First-principles data

## Ba5Se4Br (Immm)
r2SCAN+rVV10 results
electric field gradient Vzz at Br: 0.94 ×10²¹ V/m²
asymmetry parameter η of the Br EFG tensor: 0.52
Br quadrupolar coupling magnitude: 7.04 MHz
highest NQR transition frequency for Br: 3.68 MHz

## ZrCaP2 (R-3m)
r2SCAN results
imaginary dielectric function ε2 (interband only) at 3 eV: 5.7
imaginary dielectric function ε2 (interband only) at 5 eV: 9.7